First-principles data

W2VSnS8 (space group Imm2) was studied in rVV10, where its atomic volume equals 19.7 Å³/atom.